DFT results

tetragonal Fe₂CoPtNi₂ [P4mm] by r²SCAN (remark: doubtful: it includes the strain energy of another functional's geometry) => ΔH_f -0.1 eV/atom